With ωB97X-D3(BJ), we obtain for gaseous InMe2(dmp) (name: (3-dimethylaminopropyl)dimethylindium (DADI)) a θ_max(C–In–N) of 102 °.